Calculated properties

gallium arsenate (GaAsO4) (space group Cmmm) by r2SCAN meta-GGA → density 6.06 g/cm³, energy above competing phases 34 meV/atom, cohesive energy 4.46 eV/atom [expt.: GaAsO4 (hexagonal, P3121): density 4.2 g/cm³]
OFF-framework SiO₂ (0 Ge, Cu sited at Ga) by r2SCAN-D4 → binding of CO 151 kJ/mol, binding of N2 70.8 kJ/mol, binding of CO2 43.0 kJ/mol, largest sphere that passes 5.5 Å
CaCr4Al8 (space group I4/mmm) by r2SCAN meta-GGA → energy of formation -0.2 eV per atom
cerium fluorosulfide (CeSF) (space group P4/nmm), U: 5, valence: 3 by r2SCAN+U, with Ce³⁺ and U = 5 eV → position of the highest filled 4f level by r2SCAN+U -1.8 eV, position of the lowest empty 4f level by r2SCAN+U 4.2 eV
Ca2Ti2O5Cl2 (space group I4/mmm) by rev-vdW-DF2 → density 3.21 g/cm³, energy above competing phases 6 meV/atom
Ba2 F2 Te1 (space group P-3m1) by r2SCAN+rVV10 → energy of formation -3.3 eV per atom
SrPdH (space group Cmcm), (010) surface by r2SCAN meta-GGA → work function 2.2 eV
palladium Σ = 11 (113) coincidence-site-lattice boundary containing zirconium by our DFT code (PBE) → boundary energy 0.265 J/m², segregation energy -0.100 eV per solute, segregation energy of the least bound solute -0.100 eV, boundary expansion 0.622 Å
GaN: GaN with 1 C, 1 Mg and 1 H added, and 2 Ga removed, in charge state +1, structure 2b5931 by our DFT code (PBEsol) → energy from the start -2.05 eV
F1 O2 Se1 Tl1 (space group P2_1/m) by vdW-DF-cx → volume 20 Å³ per atom
hydrogen dissolved in Rh alloyed with 100 ppm Pd at 135 °C under +1.5 GPa by DFT (PBE) (remark: positive pressure is hydrostatic tension) → trap's binding energy 0.0289 eV
Pb1 Pd9 Tl2 (space group P4/mmm), interstitial H by r2SCAN meta-GGA → binding energy of one added H atom 0.53 eV, volume that one added H atom takes up 2.1 Å³, change of the cell's net moment with one H atom added 0.00 μB
Ba5 Cu1 Ni1 Pd3 (space group P6_3mc) by r2SCAN meta-GGA → net moment 0.0 μB per atom
ordered In0.5Al0.5I2 (space group I-4) by r2SCAN+rVV10 → energy of formation -0.7 eV per atom
CaPdGa (space group Pnma) by r2SCAN meta-GGA → energy of formation -0.8 eV per atom
6 µm of 3C-SiC, doped to 1e16 cm⁻³ by Quantum ESPRESSO (PBE) (remark: an upper limit) → log10 of the tunnelling current at breakdown -20 A/cm²
Cu1 Sn1 Zr1 (space group Pnma) by r2SCAN meta-GGA → density 8.13 g/cm³, energy above competing phases -28 meV/atom, cohesive energy 4.71 eV/atom, states at Fermi level 0.39 per eV per atom
Cl1 O2 Sb1 Zn1 (space group Cmcm) by r2SCAN+D4 → calculated least direct gap 3.06 eV
schafarzikite-type zinc antimonite by r2SCAN meta-GGA → calculated band gap 3.0 eV
As1 Ni1 Sb1 (space group Pbca) by r2SCAN meta-GGA → net moment 0.0 μB per atom
CaSbO2I (space group P21/m) by DD-r2SCANH with spin-orbit coupling → excess of the least direct gap over the band gap by DD-r2SCANH 0.56 eV
As1 P1 Zr1 (space group P4/nmm) by r2SCAN meta-GGA → calculated band gap 0.0 eV
ordered Mg0.5Zn0.5O (space group P3_121) by r2SCAN+rVV10 (remark: no self-trapped carrier was found) → hole self-trapping energy 0.00 eV
As3 K1 Na1 Ru3 (space group P4mm) by DFT (PBEsol) → energy of formation -0.3 eV per atom